Simulation summary

Formula & Symmetry & Theory & Number of electrons in occupied 2p states per O atom & Centre of gravity of the occupied O 2p states with respect to the top of the valence band [eV] & Number of electrons in occupied 3p states per S atom & Centre of gravity of the occupied S 3p states with respect to the top of the valence band [eV] \\
\hline
potassium thiobenzoate (C$_{7}$H$_{5}$KOS) & C2/c & r2SCAN+rVV10 & 4.6 & -3.54 & 4.5 & -1.04 \\